First-principles data

Within LAK on r2SCAN geometries, an O atom (neighbours Ga at 1.85 Å (which has 4 O), Zn at 2.02 Å (4 O), Zn at 2.03 Å (4 O), Zn at 2.20 Å (4 O); 2.89 Å from the defect) at an O vacancy (charge 0; the missing O was bonded to 2 Ga and 1 Zn; nearest metals Ga at 1.5 Å, Ga at 1.6 Å, Zn at 2.0 Å, Zn at 2.7 Å and Zn at 3.6 Å) in a-GaZnO (Ga:Zn = 1:2) (remark: such values missed their lab check; a learned potential made the glass) is found to have a nuclear quadrupole coupling constant C_Q of ¹⁷O of 3.46 MHz and an asymmetry parameter of the nuclear quadrupole interaction of 0.23.

*Al(C₂H₅)Cl → *Al(C₂H₅) + *Cl on the Al/Ni-terminated NiAl(110) facet was studied in RPBE//rev-vdW-DF2 (remark: no saddle was found on the path), where its maximum energy along the proposed reaction path, relative to the adsorbed reactant equals 0.47 eV.

Within scalar-relativistic r2SCAN, the Na–As pair (neutral atoms, isolated) (lowest-energy state found, classical scattering from the repulsive branch, Na incident on As at rest, as a function of laboratory energy) (remark: not checked against measurements) is found to have an elastic stopping cross section at 131 eV of 136 eV Å², an elastic stopping cross section at 392 eV of 242 eV Å², an elastic stopping cross section at 1307 eV of 393 eV Å² and an elastic stopping cross section at 3921 eV of 536 eV Å².

Within r²SCAN, an O atom (bonded to 3 In and 1 Zn at 1.98 to 2.27 Å) in amorphous In-Ga-Zn-O (In:Ga:Zn = 5:1:6) (quenched sample no. 1, free of defects) (remark: such values missed their lab check; a learned potential made the glass) is found to have a nuclear quadrupole coupling constant C_Q of ¹⁷O of 2.82 MHz and an asymmetry parameter of the nuclear quadrupole interaction of 0.78.

Within scalar-relativistic MP2, the K–Tc pair (neutral atoms, isolated) (most stable electronic state found, E = 0 for the dissociated atoms) (remark: not checked against measurements) is found to have an interaction potential at an internuclear distance of 2.2 Å of 1.343 eV.

Within PW6B95-D3(BJ)//ωB97X-D3(BJ), the ligand-exchange pathway from ScCl₃ + AlI₃ to ScCl₂I + AlClI₂ in the gas phase (remark: not checked against measurements) is found to have a H(products) − H(reactants) at 298 K of 2.2 kJ/mol.

Within r²SCAN, substitutional Cl on Sc sites at the Al₃Sc(111)/TaN(0001) interface (WC-type TaN, Ta-terminated) (solute coverage 1 atom per 0.87 nm², 1:4 coincidence cell, 0° rotation, TaN strained -1.6% and -1.6%) (remark: not checked against measurements; an idealized interface, with no sites tried inside the TaN; the host has moments that may be an artifact; the conductor would break within itself first) is found to have a substitutional-solute segregation energy to the Al₃Sc fracture surface from bulk Al₃Sc (negative for favorable segregation) of -3.29 eV.

An O atom (bonded to 2 In and 2 Zn; 3.02 Å from the defect) at an O vacancy holding one H (charge +1; as H on metal; the missing O was bonded to 2 In and 1 Ga; nearest metals Ga at 1.6 Å, In at 2.1 Å, In at 2.9 Å, In at 3.1 Å and Ga at 3.2 Å) in amorphous In-Ga-Zn-O (In:Ga:Zn = 4:2:3) was studied in HSE06 on r2SCAN geometries (remark: such values missed their lab check; a learned potential made the glass), where its nuclear quadrupole coupling constant C_Q of ¹⁷O equals -3.55 MHz.